DFT results

1. C2Br3N (P2_1/c, #14), under an applied pressure of 1.5 GPa: r2SCAN+D3(BJ) average volume per atom 23 Å³ per atom
2. CsHgScCl6 (P312, #149): SCAN calculated lowest direct bandgap 3.037 eV
3. PbSi5Ge6 (C222, #21): GFN1-xTB (tight binding) lowest optical-branch frequency at the BZ center (negative for an imaginary mode) 43.08 1/cm
4. V4Co5Sb5 (I-4, #82): mBJ calculated band gap Eg 0.9 eV
5. PbOsF6 (R-3, #148): r2SCAN ΔEf -2.1 eV/atom
6. LaO3 (Cmcm, #63): SG4 average volume per atom 13 Å³ per atom
7. CrPS3 (C2/m, #12): rev-vdW-DF2 ⟨d⟩ from the S site to its 3 NNs 2.313 angstrom
8. BaCaPb (Pnma, #62), -1.5% (100) biaxial strain, out-of-plane dimension fixed: HSE06 calculated band gap Eg 0.6 eV
9. Ge4Si7C (P3m1, #156), (0001) biaxial strain, ε = -1.5%: HISS calculated lowest direct bandgap 0.307 eV, strain energy per atom 6.425 meV atom⁻¹, mean in-plane normal stress in the tension-positive convention -3.707 GPa
10. AuBe5-type LuCu5, using the UCu5 cell parameters: HSE06 density of states N(E) averaged over approximately EF ± 0.2 eV 0.444 states/eV per atom
11. Zn2CdPb4STe6 (Cm, #8): r2SCAN ⟨d⟩ from the Pb site to its 4 NNs 3.127 angstrom
12. Ti8AgPdZn2 (I4/mmm): r2SCAN+rVV10 density of states N(E) averaged over approximately EF ± 0.4 eV 0.661 states/eV per atom
13. Sc3CoIn2 (P4/mmm, #123), under an applied pressure of 15 GPa: PBEsol+DMFT highest long-lived on-site d-electron moment in the paramagnetic (PM) phase 0.282 Bohr magnetons, maximum equal-time d-shell moment 1.432 Bohr magnetons, m*/m_band 1.181
14. Sc3GaAl2N6 (Cm, #8), -0.8% uniaxial strain parallel to [001]: r2SCAN average volume per atom 12 Å³ per atom
15. HfTaSi (P-62m, #189): PBEsol density of states N(E) averaged over approximately EF ± 0.2 eV 0.907 states/eV per atom
16. GaAl3P2As2 (Amm2), -2.4% biaxial strain in the (010) plane: PET-OMat-S (machine-learned potential) strain energy per atom 12.24 meV atom⁻¹, mean in-plane normal stress in the tension-positive convention -3.766 GPa
17. Mg2YSbO6 (R3, #146): PBEsol second-order elastic constant C33 222.2 GPa, second-order elastic constant C44 83.97 GPa, Poisson's ratio (Voigt–Reuss–Hill average) 0.271, polycrystalline P-wave velocity 7.044 km s⁻¹, polycrystalline shear wave velocity 3.947 km s⁻¹, elastic-constant Debye temperature TD 576.5 K
18. BeCd4Se3Te2 (Imm2, #44), using the BeZn4Se3Te2 cell parameters: r2SCAN CBM effective mass 0.17 m₀
19. CdSn2ZnO4 (Imm2): AK13 directionally averaged hole effective mass (harmonic mean) 1.150 m₀
20. In2Al4N3As3 (P3m1, #156): PET-OMat-S (machine-learned potential) GH 31.11 GPa, Young's modulus (Voigt–Reuss–Hill average) 82.92 GPa, second-order elastic constant C11 112.0 GPa, second-order elastic constant C12 53.99 GPa, second-order elastic constant C13 64.30 GPa, second-order elastic constant C33 173.5 GPa
21. rhombohedral Lu6MoO12: PBEsol calculated band gap Eg 1.9 eV
22. C10H10Cl2HgN6O2 (P-1, #2), under an applied pressure of 1.5 GPa: rVV10 (remark: without LO-TO splitting) top zone-centre optical mode 3410 1/cm
23. Pt4NiCd (P4/mmm): HSE06 (remark: doubtful) spin polarization near EF -18.33 %
24. Sr2ZrPt3Sb4 (P-4m2, #115), (001) biaxial strain, ε = +2.4%: HSE06 density of states N(E) averaged over approximately EF ± 0.2 eV 0.339 states/eV per atom